First-principles data

When the reaction O-H* + O-Si(OH)3* → (O)2Si(OH)2* + H2O (condensation; following O-H* + SiCl4 → O-SiCl3* + HCl and then O-SiCl3* + H2O → O-SiCl2(OH)* + HCl and then O-SiCl2(OH)* + H2O → O-SiCl(OH)2* + HCl and then O-SiCl(OH)2* + H2O → O-Si(OH)3* + HCl; the grafted Si is bonded to one O of the surface) on amorphous SiO2 with 4.1 OH per nm² (1.45 nm² cell) is calculated with RPBE//r2SCAN+rVV10 (remark: not checked against measurements; one patch of a glass that a learned potential made), the activation barrier (largest rise from a minimum to a saddle) is 1.29 eV and the reverse barrier (largest rise from a minimum to a saddle) is 1.08 eV.